Simulation summary

Within r²SCAN+rVV10, hexagonal indium bismuthide (InBi) (P6₃/m) is found to have an electronic DOS at the Fermi energy of 0.52 per eV per atom.

Within r²SCAN+rVV10, La4BiTeSe2 (P2/m) is found to have an electronic DOS at the Fermi energy of 0.47 per eV per atom.

orthorhombic Pd₂AgBi₂ (Immm) was studied in r2SCAN meta-GGA, where its electronic DOS at the Fermi energy equals 0.42 per eV per atom.

monoclinic Y₆SbTe₃Se₂ (C2/m) was studied in r²SCAN+rVV10, where its electronic DOS at the Fermi energy equals 0.43 per eV per atom.

Within r2SCAN meta-GGA, tetragonal Sc₄Ru₃Al (P4/mmm) is found to have an electronic DOS at the Fermi energy of 0.60 per eV per atom.

Within r2SCAN meta-GGA, rhombohedral AgAuSn₂ (R3m) is found to have an electronic DOS at the Fermi energy of 0.36 per eV per atom.

Within r2SCAN meta-GGA, orthorhombic Ag₃GaAl (Cmcm) is found to have an electronic DOS at the Fermi energy of 0.24 per eV per atom.

rhombohedral Y₃Ag₃SbS₈ (R3̄m) was studied in r2SCAN meta-GGA, where its electronic DOS at the Fermi energy equals 0.16 per eV per atom.